Calculated properties

Crystal  Space group  System  Functional  Remark  Result
O vacancy with 2 N in place of 2 O beside it near the interface of monoclinic HfO2(001) on amorphous SiO2  -  within monoclinic HfO2, 0.7 Å away from interface no. 1  r²SCAN  one site in one model; one charge is only metastable; involves a charge at which two N have bonded as N2 or its anion; the defect moves or rebonds away from this site; the same calculation in HSE06 missed its lab check  thermodynamic transition level ε(+6/+5) referenced to the valence band maximum of monoclinic HfO2 -0.22 eV
amorphous oxide with a metal composition of In:Ga:Zn = 1:1:2  -  O atom (bonded to 1 In, 1 Ga and 2 Zn; 3.09 Å from the defect) at an O vacancy holding one H (charge +1; as H on metal; the missing O was bonded to 2 In and 2 Zn; nearest metals Zn at 1.7 Å, In at 2.2 Å, In at 2.5 Å, Zn at 2.7 Å and Ga at 3.2 Å)  r²SCAN  such values missed their lab check; a learned potential made the glass  ¹⁷O quadrupole coupling C_Q (eQV_zz/h) -2.23 MHz; asymmetry ηQ of the quadrupole coupling tensor 0.47
(-111)-oriented monoclinic HfO2 after surface hydroxylation (2.3 × 10¹⁴ terminal and 2.3 × 10¹⁴ bridging OH groups/cm²)  -  surface Hf atom (bonded to 6 O, and to Cl of the adsorbate; 1.8 Å below the adsorbate-free surface's top heavy atom) beside intact adsorbed SiMe2Cl2, adsorbate coverage of 0.76 per nm²  r2SCAN on r2SCAN+rVV10 geometries  partly dissociated, with a bond stretched by over 18%; at best metastable, as a reacted form is lower  ground-state partial charge on Hf from Bader analysis 2.65 e; Q_Bader of Hf (final state, incl. core-hole charge) 2.77 e
indium gallium oxide (amorphous, 1 In per 1 Ga)  -  O atom (neighbours In at 2.13 Å (which has 6 O), In at 2.14 Å (5 O), In at 2.16 Å (6 O)), pristine, quenched model 5, 1 eV broadening, energies calibrated against the measured ZnO peak  r2SCAN with a full core hole  such values missed their lab check; a learned potential made the glass  X-ray absorption onset E_onset at the O K edge (0.25 Mb criterion) 531.38 eV; O K-edge absorption centroid position in the 528–548 eV window 538.14 eV; O K-edge XAS peak position (1st of 3 peaks) 533.2 eV; position of the 2nd of 3 oxygen K-edge absorption peaks 538.3 eV; O K-edge XANES peak position (peak 3 of 3) 540.4 eV
gallium zinc oxide (amorphous, 1 Ga per 2 Zn)  -  O atom (bonded to 1 Ga and 3 Zn; 3.18 Å from the defect) at an O vacancy (charge 0; the missing O was bonded to 1 Ga and 2 Zn; nearest metals Ga at 1.5 Å, Zn at 1.5 Å, Zn at 2.1 Å, Ga at 3.2 Å and Zn at 3.4 Å)  r²SCAN  such values missed their lab check; a learned potential made the glass  ¹⁷O quadrupole coupling C_Q (eQV_zz/h) -3.61 MHz; asymmetry ηQ of the quadrupole coupling tensor 0.50
Ge(100)-p(2×2) + 3.1 I/nm², adsorbed on the bare buckled-dimer surface  -  reaction HI(g) → I(surface) + 1/2 H2(g), 1.28 nm² slab cell  rev-vdW-DF2//r2SCAN+rVV10  r2SCAN+rVV10 missed its lab check on metals  mean differential reaction energy over the range from zero to this coverage -1.46 eV
clean cubic TaN(100) in a distorted geometry  -  N atom (bonded to C and N, and to Ta of the surface) of intact adsorbed benzotriazole, adsorbate coverage of 0.65 per nm²  RPBE ΔSCF on r2SCAN+rVV10 geometries  not checked against measurements; the thin slab distorts; the surface is metastable, as it has a lower form; the slab is probably too thin, so it may be 0.4 eV off  core-level N 1s binding-energy shift (relative to N bonded to N and C in gaseous benzotriazole, after adding the adsorbate-free surface's work function) -3.06 eV
the aqueous cleavage of the Si-O bond of Si(CH3)(OH)2-OSiH3 (a cluster model of a low-k organosilicate) by HF  -  2 further explicit waters, etchant at 1 mol/L, associative path  ωB97M-V/SMD//B3LYP-D4  this method missed its lab check  E_elec(RC) rel. to isolated reactants -34.9 kJ mol⁻¹; ΔE_elec of TS1 (Si–F formation, 2 H transfers) vs. separated reactants 8.1 kJ mol⁻¹; electronic energy change from the separated reactants to the first intermediate (adduct) -0.4 kJ mol⁻¹; ΔE(TS2, 2 H transfers) relative to separated reactants 3.4 kJ mol⁻¹; electronic energy of the second reaction intermediate (adduct) measured from the reactants at infinite separation -19.8 kJ mol⁻¹; electronic energy change from the separated reactants to transition state 3 (Si-O bond dissociation) -18.8 kJ mol⁻¹
elementary step Mo(NH3)(CO)4* → Mo(CO)4* + NH3* on the Mo/N termination of β-Mo2N(001)  -  -  RPBE//rev-vdW-DF2  this method puts whole depositions too far uphill; a bond is so stretched that an adsorbate may be little more than its pieces; a ligand is bound by another atom than usual; the program warned about an electronic state  ΔE of reaction with adsorbates at infinite separation 0.36 eV
gallium zinc oxide (amorphous, 5 Ga per 1 Zn)  -  Zn atom (bonded to 4 O; 3.65 Å from the defect) at interstitial H (charge +1; as a hydroxyl; nearest metals Ga at 2.4 Å, Ga at 2.5 Å, Ga at 2.9 Å, Ga at 3.0 Å and Ga at 3.0 Å)  r²SCAN  such values missed their lab check; a learned potential made the glass  C_Q(⁶⁷Zn) -20.5 MHz; asymmetry ηQ of the quadrupole coupling tensor 0.83
reaction CH3OH* + I* → CH3O* + HI* on the Mo(111) surface  -  -  harmonic transition-state theory on RPBE//rev-vdW-DF2  -  log10 k_fwd (s⁻¹ per site, unit coverages) at 200 °C -1.9; log10 k_fwd (s⁻¹ per site, unit coverages) at 300 °C 0.8; log10 k_fwd (s⁻¹ per site, unit coverages) at 400 °C 2.6; log10 of the reverse rate coefficient in s⁻¹ per surface site at 300 °C, for unit coverages of the reacting species 13.1
gaseous GeCpMe3  -  name: (cyclopentadienyl)trimethylgermane  binary-encounter-Bethe (BEB) theory on G0W0 levels//ωB97X-D3(BJ)  not checked against measurements  electron energy E_max at peak ionization cross section 68 eV
Ni2Al3  P-3m1  D5₁₃ lattice, pulled along [10-10], other five stress components held at zero  RPBE  -  tensile stress (true) at 1% extension 1.93 GPa; tensile stress (true) at 2.5% extension 4.55 GPa; tensile stress (true) at 5% extension 8.32 GPa; tensile stress (true) at 7.5% extension 11.3 GPa; tensile stress (true) at 10% extension 13.5 GPa; tensile stress (true) at 12.5% extension 15.1 GPa
the reaction Ru(EtCp)2* → Ru(cyclo[C(CHCH3)CHCHCHCH])(EtCp)* + H* on Al-terminated RuAl(100) precovered with 14.9 Al per nm²  -  1.61 nm² cell  r2SCAN+rVV10//rev-vdW-DF2  the same calculation in rev-vdW-DF2 missed its lab check on clean surfaces' barriers; the barrier may be too high, as the path starts above the reactants' lowest state; the layer is metastable; only an estimate, as no saddle converged  energy barrier for the surface reaction from the adsorbed initial state 1.86 eV; transition-state energy relative to the gas-phase reactant 0.91 eV; transition-state energy relative to that on the clean surface, both referenced to the gas phase 0.47 eV
CH3C* → CH3* + C* step on the mixed Mo/Si-terminated (110) surface of tetragonal MoSi2  -  -  RPBE//rev-vdW-DF2  not checked against measurements  ΔE of reaction with adsorbates at infinite separation 1.07 eV
otherwise bare InN(10-10)  -  reaction NH3(g) + Cl* → NH2* + HCl(g) (exchange with a surface group; the molecule's H atom bonds to the surface group's Cl atom, and the rest of the molecule stays on the surface) at a surface In atom, neighbouring N atom carrying H, lateral cell area 1.61 nm²  HSE06-D3(BJ)//r2SCAN+rVV10  not checked against measurements  pre-reaction adsorption energy, negative when bound -1.71 eV; net reaction energy including product desorption, from separated reactants to separated products 1.15 eV
GaN (wurtzite), In content 8.33% of cation sites  -  (0001)-oriented film at -1% epitaxial strain, biaxial, one Ga44In4N48 special quasirandom structure, uniform switching through the hexagonal layered (h-BN-type) phase  HSE06 on r2SCAN+rVV10 geometries  not checked against measurements  energy barrier for polarization reversal 613.9 meV per formula unit
reaction Al(N(CH3)2)* + H* → Al* + HN(CH3)2* on Al/Cu-terminated η2-CuAl(001) (axes b < c < a)  -  -  r2SCAN+rVV10//rev-vdW-DF2  the same calculation in rev-vdW-DF2 missed its lab check; the saddle is only one stage's, and another may be higher; a lower path, on which other bonds change too, may exist; DFT didn't follow the whole path  transition-state energy relative to the separately adsorbed reactants 1.69 eV
the reactant complex of the gas-phase oxidative addition NbCp(CO)3 + HI → NbHCpI(CO)3  -  singlet  ωB97M-V//ωB97X-D3(BJ)  not checked against measurements  H − H(separated reactants) at 298 K -70.8 kJ mol⁻¹
the reaction O2* → 2 O* on Si/Ti-terminated C54-TiSi2(131) (axes a < b < c)  -  -  harmonic transition-state theory on rev-vdW-DF2  this method missed its lab check on barriers; it probably has a faster way to split; no saddle, as the path falls straight to the products  log10(kf/s⁻¹) at 200 °C 13.0; log10(kf/s⁻¹) at 300 °C 13.1; log10(kf/s⁻¹) at 400 °C 13.1; log10 of the reverse rate coefficient in s⁻¹ per surface site at 300 °C, for unit coverages of the reacting species -34.4; common logarithm of the reaction probability per molecule striking the surface from the gas at 300 °C 0.0
interstitial Y atom in porous organosilicate glass (SiCOH) with two methyls per three Si atoms  -  charge q = +1, EF − E_VBM = Eg/2, mean of the per-cell minimum-energy sites  r²SCAN  not checked against measurements; the glass is a bond-switching model  solution energy referenced to bulk Y -1.02 eV; solution energy relative to an isolated Y atom -5.13 eV
short-circuited Mo(110)/Pca2_1-HfO2(001)/Mo(110) heterostructure  -  8 cation planes thick, bcc Mo strained to fit the film, abrupt single-domain model, polarization counted from cubic fluorite, with 1 O removed for each outermost cation at its top interface, polarized toward the top interface  PBEsol with a finer k-mesh on r2SCAN+rVV10 geometries  the same calculation in HSE06 missed its lab check  Φn (P pointing away from the interface) 1.48 eV; electron injection barrier at the electrode to which the polarization points 0.51 eV; hole SBH at the interface on the tail side of the polarization vector 2.85 eV; p-type Schottky barrier with polarisation pointing towards the interface 3.82 eV
low-density a-InGaZnO4 (ρ = 5.53 g/cm³)  -  O atom (bonded to 2 In and 1 Ga; 2.57 Å from the defect) at an O vacancy with one H 2.6 Å away (charge -1; as H on metal; the missing O was bonded to 2 In and 1 Zn; the metals nearest to the vacant site are In at 1.5 Å, In at 1.9 Å, Zn at 3.3 Å, Zn at 3.4 Å and Zn at 3.5 Å)  LAK on r2SCAN geometries  such values missed their lab check; a learned potential made the glass; the structure isn't a minimum in HSE06; metals trap two of the electrons, and in HSE06 such forms are almost never as stable as charge +1  ¹⁷O quadrupole coupling C_Q (eQV_zz/h) 5.43 MHz
C  Fd-3m  Al on C's site next to S on C's site, charge -1  r²SCAN  such values missed their lab check; one k-point can split like atoms by about 0.3 eV  initial-state C 1s core-level binding-energy shift relative to the perfect crystal (single atom 2.1 Å from the defect center, lower value of the 2 inequivalent sites at that distance) -3.03 eV; initial-state chemical shift of the carbon 1s binding energy, referenced to the perfect lattice, for the atom with the higher value of 2 distinct kinds lying 2.1 Å from the centre of the defect -0.12 eV; average initial-state C 1s core-level shift (CLS, binding-energy scale) from pristine bulk for 2 atoms in the shell 2.2 Å from the defect center, lower in value of the shell's 2 environments -2.85 eV; initial-state ΔEB(C 1s) w.r.t. perfect crystal (avg. of 2 atoms at r = 2.2 Å from defect center, higher-valued of 2 site types at this r) -2.02 eV; initial-state EB(defective) − EB(pristine) for C 1s, averaged over 2 atoms 2.6 Å from the defect center -0.71 eV; initial-state EB(defective) − EB(pristine) for C 1s, averaged over 2 atoms 2.8 Å from the defect center -0.99 eV